Calculated properties

r2SCAN meta-GGA predicts that AlCo3Fe2 in #65 has a shear modulus μ of 123 GPa and a modulus of elasticity of 307 GPa. r2SCAN meta-GGA gives BNiTa4 in #124 a compression modulus of 243 GPa. the study of adsorption in HSE06+D4 (starting from r2SCAN's structures) predicts that the (101) surface of inverse spinel Zn2SnO4 in Imma has an E_ads of OH (HSE06+D4) of 1.17 eV. Experiment gives Cr2NiS4 (C2/m) an ordered moment of 2 μB (monoclinic, for Cr, neutron diffraction). r2SCAN meta-GGA gives Cr2NiS4 in #12 a site magnetic moment (max.) of 2.62 Bohr magnetons and a magnetization of 0.00 T.